DFT results

LiRuN (lithium ruthenium nitride) (#186), ε_biax = +2.4% in the (0001) plane by PBEsol => unit-cell edge length a 3.238 Å, unit cell dimension c 8.367 Å, crystallographic density D_x 5.335 g/cm3, mean nearest-neighbour distance 2.087 Å, shortest Li–neighbor distance in the first coordination shell 2.433 Å, maximum distance from Li to its first-shell neighbors 2.433 Å
Sn3Ge3N8 (R-3m) by PBEsol => unit-cell edge length a 6.098 Å, unit cell dimension c 15.11 Å, crystallographic density D_x 7.023 g/cm3, mean nearest-neighbour distance 2.038 Å, shortest Ge–neighbor distance in the first coordination shell 2.018 Å, maximum distance from Ge to its first-shell neighbors 2.059 Å